Formula & System & Method & Remark & Result \\
\hline
(111) surface of germanium with every outermost atom terminated by a single hydrogen atom & etch step (*Ge)SiH2Cl + HF(g) → *GeH + SiH2ClF(g) (HF breaking the last Si-Ge back bond), 1.25 nm² cell & transition-state theory on RPBE//r²SCAN+rVV10 & r2SCAN+rVV10 missed its lab check on barriers & log10 of the rate of crossing the barrier in s⁻¹ (from the gas at 1 Torr, per free site, 25 °C) -21.9; log10 of the rate of crossing the barrier in s⁻¹ (from the gas at 1 Torr, per free site, 250 °C) -11.4; log10 of the rate of crossing the barrier in s⁻¹ (from the gas at 1 Torr, per free site, 600 °C) -5.7 \\
α-cristobalite SiO2(101) surface with 4.9 single silanol groups/nm² & reaction O-SiH2(NEt2)* + H2 → O-SiH3* + HNEt2 (co-reactant's ligand exchange; following O-H* + SiH2(NEt2)2 → O-SiH2(NEt2)* + HNEt2; the grafted Si is bonded to one O of the surface), 1.63 nm² cell & transition-state theory on HSE06-D3(BJ)//r²SCAN+rVV10 with a ωB97M-V cluster correction & r2SCAN+rVV10 missed its lab check on barriers; a lower path may exist & log10 of the rate of crossing the barrier in s⁻¹ (from the gas at 1 Torr, per free site, 100 °C) -22.7; log10 of the rate of crossing the barrier in s⁻¹ (from the gas at 1 Torr, per free site, 200 °C) -17.1; log10 of the rate of crossing the barrier in s⁻¹ (from the gas at 1 Torr, per free site, 300 °C) -13.5; log10 of the rate of crossing the barrier in s⁻¹ (from the gas at 1 Torr, per free site, 400 °C) -10.9 \\